Computed values

Q: What does r2SCAN meta-GGA give for Al_Ga+F near the a-SiO<sub>2</sub>/a-InGaZnO<sub>4</sub> interface (model 2) (at a depth of 6.4 Å in amorphous InGaZnO<sub>4</sub> from interface 1) (remark: one site in one model; shallow levels aren't counted; the passivant doesn't stay bonded at the defect; includes a wider rearrangement of the stack; a charge that is stable in HSE06 wasn't tried in r2SCAN; its depth differs with its charge)?
A: The stable charge with the Fermi level at the VBM of amorphous InGaZnO4 is 1 e and the stable charge with the Fermi level at the CBM of amorphous InGaZnO4 is -1 e.